Computed values

## ZnSrF4 [Cmc2_1, #36]
r2SCAN, of the electrons alone, at long wavelengths results
birefringence: 0.027
refractive index: 1.516
experimental value: ZnSrF4 (I41/a): refractive index = 1.455 (at 589 nm)

## RuSc3C4 [Immm, #71]
r2SCAN, from the Fermi surface results
mean plasma frequency: 2.85 eV

## In2CuTm [I4/mmm, #139]
r2SCAN results
resistivity at 300 K of a square wire 8 nm wide in r2SCAN, with any correction for spin-orbit coupling: 29.1 μΩ cm
Drude lifetime of the electrons at 300 K in r2SCAN, with any correction for spin-orbit coupling: 14.7 fs
phonon-limited resistivity at 77 K by Ziman's formula in r2SCAN, with any correction for spin-orbit coupling: 2.75 μΩ cm
plasma energy in r2SCAN, with any correction for spin-orbit coupling: 4.98 eV
rise of the phonon-limited resistivity with temperature at 300 K: 0.345 % per K
ratio of the highest to the lowest resistivity by direction in r2SCAN, with any correction for spin-orbit coupling: 2.13

## Ag2CdSiS4 [Pc], (010) surface
r2SCAN results
ionization energy: 5.95 eV

## InNb2Ta [Cmmm, #65], gap: HSE06
an index that was given by hand results
remark: with an index that was given by hand
mask's difference in best focus between two pitches: 5.3 nm
thickness for an optical density of 3 at 193 nm: 36 nm
contrast of the mask's dense lines: 94.7 %
film's refractive index n at 193 nm: 2.60

## BaLaCuTe3 [Cmcm]
HSE06 results
computed band gap: 1.40 eV

## Ga2Pd(1 1 1) surface [Fm-3m, #225]
r2SCAN results
surface energy: 0.96 J/m²

## ScSbS3 [P2_1/m, #11]
HSE06, with r2SCAN's spin-orbit correction results
computed band gap in the photodiode: 1.31 eV

## CdCa3O4(3 1 0) surface [Pm-3m, #221]
r2SCAN results
surface energy: 1.10 J/m²

## Hf2AuAl3 [R-3m], (02-21) surface
r2SCAN+rVV10 results
surface energy: 2.05 J/m²

## α-NaFeO2-type HfSrN2 [R-3m, #166]
HSEsol results
formation energy: -1.55 eV per atom

## Rb2HgAsBr6 [Fm-3m], (311) surface
r2SCAN results
remark: perhaps lowered by a distortion
surface energy: 0.05 J/m²

## Cu3GdBa2O6 [P4/mmm, #123]
r2SCAN results
distance of the first peak above the first inflection: 1.2 eV

## MgGeP2 [I-42d]
an optimally tuned hybrid with spin-orbit coupling results
computed band gap: 2.25 eV
experimental value: MgGeP2 (sphalerite, F-43m): band gap = 2.0 eV

## Ga4CdAs4S [R3m, #160]
HSE06+D3 results
volume: 22.5 Å³ per atom

## Hf(CN2)2 (hafnium carbodiimide) [Pbcn, #60], (0 0 1) facet
r2SCAN results
surface energy: 0.53 J/m²

## Al2BeS4 [I-42m, #121]
HSE06 results
computed band gap: 3.97 eV

## IrSr2O5 [Pnma, #62]
r2SCAN results
magnetic moment: 0.00 μB per atom

## LiMn2Al8 [P21/c]
r2SCAN results
shear modulus: 28 GPa
Young's modulus: 75 GPa

## Pb3Bi2Po2S4 [R-3m]
HSE06 results
remark: without spin-orbit coupling
computed band gap: 0.66 eV

## RbAlSiO4 [Pna21]
HSE06 results
computed band gap: 6.36 eV

## ZnGdAsO [P4/nmm, #129]
r2SCAN results
remark: without scattering by spins
lattice thermal conductivity along a at 300 K by the Boltzmann equation in r2SCAN: 7.73 W/(m K)
lattice thermal conductivity along b at 300 K by the Boltzmann equation in r2SCAN: 7.73 W/(m K)
lattice thermal conductivity along c at 300 K by the Boltzmann equation in r2SCAN: 2.76 W/(m K)
mean lattice thermal conductivity with one isotope of each element at 300 K by the Boltzmann equation in r2SCAN: 6.13 W/(m K)
lattice thermal conductivity in its best direction at 300 K by the Boltzmann equation in r2SCAN: 7.73 W/(m K)

## ScHfGe4 [Amm2]
PBEsol results
resistivity at 300 K of a square wire 8 nm wide, with spin-orbit coupling: 28.5 μΩ cm

## Ni4MnEr [F-43m, #216]
r2SCAN, for the best-conducting or the mean polarisation results
remark: above a zero of ε1 at 0.43 eV that is too damped to count
energy of the lowest plasmon for the best-conducting or the mean polarisation: 9.82 eV